Simulation summary

brannerite CdO6V2, interstitial H by r²SCAN with HSE06 band edges → zero phonon line (hole capture at charge 0) 2.44 eV, relaxation energy (hole capture at charge 0) 0.76 eV, emission peak if radiative (hole capture at charge 0) 1.68 eV, emission width at 300 K (hole capture at charge 0) 0.60 eV